## trigonal Zn₆S₅Se in P31m, neutral Zn vacancy (site 2 of 3), 36-atom cell
r²SCAN results
remark: doubtful: the moment doesn't fit the electron count, so bands are partly filled on this k-mesh
total magnetic moment per cell: 1.761 μB
maximum atom-resolved spin moment: 0.297 μB

## monoclinic K₄H₂ClBr in P2/m, neutral H vacancy (site 2 of 2), 32-atom cell
r²SCAN results
total magnetic moment per cell: 1 μB
maximum atom-resolved spin moment: 0.024 μB